When monoclinic Cs3AcF7 in Cm is calculated with DFT-r2SCAN, the occupation n_2p per F atom is 5.6 and the centre of gravity of the occupied F 2p states with respect to the top of the valence band is -1.06 eV. When trigonal TlPbSnBr6 in P-31c is calculated with r²SCAN+rVV10, the formation energy per atom is -0.8 eV atom⁻¹. We ran DFT-r2SCAN on orthorhombic SrAmO4 in Pbcm and found that its me* is 3.40 m_0. When orthorhombic CaFe2Si3 in Cmcm is calculated with DFT-r2SCAN, the average volume per atom is 15 A^3/atom. When monoclinic Ni5Rh5Ir2 in C2/m is calculated with DFT-r2SCAN, the mean net atomic charge of Ni from Bader analysis is 0.22 e, the mean net atomic charge of Rh from Bader analysis is -0.09 e and the mean net atomic charge of Ir from Bader analysis is -0.33 e. We ran r²SCAN+rVV10 on monoclinic Ba2SrSb2 in P21/c and found that its electric field gradient Vzz at Sr is 4.13 ×10²¹ V/m², its EFG asymmetry parameter η at the Sr site is 0.31, its magnitude of CQ(Sr) is 30.5 MHz and its maximum strontium nuclear quadrupole resonance (NQR) frequency is 5.04 MHz. We ran DFT-r2SCAN on cubic Hf6Ru7Ga16 in Fm-3m and found that its average volume per atom is 16 A^3/atom. When KCd(CO3)F in P-6c2 is calculated with DFT-r2SCAN, the occupation n_2p per O atom is 4.9, the centre of gravity of the occupied O 2p states with respect to the top of the valence band is -2.97 eV, the occupation n_2p per F atom is 5.8 and the centre of gravity of the occupied F 2p states with respect to the top of the valence band is -2.68 eV. When monoclinic Ba6Sn2P in P21/c is calculated with DFT-r2SCAN, the band gap pressure coefficient is 79.9 meV/GPa, the theoretical change in band gap per unit volumetric strain is -1.31 eV, the theoretical aV (lowest direct gap) is -1.50 eV, the volume dependence of the magnetic moment, ∂ln m/∂ln V is 0.23 and the bulk modulus B is 16.4 GPa. We ran DFT-r2SCAN on orthorhombic ErIrGa in Pnma and found that its average volume of erbium atoms by Bader partitioning is 14.9 Å3, its average volume of iridium atoms by Bader partitioning is 25.5 Å3 and its average volume of gallium atoms by Bader partitioning is 14.9 Å3. We ran r²SCAN+U on Na3Ni2ScO6 in C2/m and found that its nearest-neighbour bond length d(Ni–O) is 1.93 angstrom, its nearest-neighbour bond length d(Sc–O) is 2.06 angstrom and its nearest-neighbour bond length d(Na–O) is 2.26 angstrom. We ran DFT-r2SCAN on tetragonal CaRhGa5 in P4/mmm and found that its real dielectric function ε1(633 nm) is -11 and its imaginary part of the dielectric function at 633 nm is 29.